{"formula": "Cu2Al2SeSTe2", "sg": "C2, No. 5", "xc": "PBEsol", "atomic volume [Å3/atom]": 23.0}